Calculated properties

| crystal | symmetry | method | remark | result |
|---|---|---|---|---|
| UV2O6 | P-1 | r2SCAN+U | - | maximum local magnetic moment 1.10 μ_B; μ_0M_s 0.45 T |
| Mn2VSbO6 | P1, no. 1 | r2SCAN+U | - | maximum local magnetic moment 4.17 μ_B; μ_0M_s 0.20 T |
| NaMn3O6 | Cmcm, no. 63 | r2SCAN+rVV10 | - | maximum local magnetic moment 3.18 μ_B; μ_0M_s 0.00 T; min(E_non-FM) − EFM -36 meV per magnetic atom |
| Co3RuBe4 | Fmm2 | DFT (r2SCAN) | the magnetic order is undecided | maximum local magnetic moment 1.56 μ_B; μ_0M_s 0.59 T; abs(P(EF)) 70 %; min(E_non-FM) − EFM 3 meV per magnetic atom |
| LiNiCoF6 | P42nm, no. 102 | DFT (r2SCAN) | - | maximum local magnetic moment 3.05 μ_B; μ_0M_s 0.00 T; min(E_non-FM) − EFM -39 meV per magnetic atom |
| Ra2MnNbO6 | I4/mmm, no. 139 | r2SCAN+U+rVV10 | - | maximum local magnetic moment 3.35 μ_B; μ_0M_s 0.00 T; min(E_non-FM) − EFM -8 meV per magnetic atom |
| Sr3CoFeO7 | I4mm | r2SCAN+U | the magnetic order is undecided | maximum local magnetic moment 3.50 μ_B; μ_0M_s 0.55 T; abs(P(EF)) 100 %; min(E_non-FM) − EFM 1 meV per magnetic atom |
| MnRuO3 | R-3, no. 148 | hybrid DFT (HSE06) | - | maximum local magnetic moment 4.04 μ_B; μ_0M_s 0.64 T; min(E_non-FM) − EFM 15 meV per magnetic atom |